First-principles data

compound  system  method  remark  log₁₀ k (T = 200 °C, k in s⁻¹)  log₁₀ k (T = 300 °C, k in s⁻¹)  log₁₀ k (T = 400 °C, k in s⁻¹)
inward diffusion of H at the Si/Ti-terminated C54-TiSi2(131) surface  axes a < b < c, the most weakly bound atom of an adsorbed layer of 9.5 H atoms/nm² (7 per cell), with the others left on the surface, from its most stable site on the surface to that up to 2.15 Å deep, no tunneling  BEEF-vdW + harmonic transition-state theory on rescaled rev-vdW-DF2 geometries and vibrations  not checked against measurements  2.4  4.3  5.6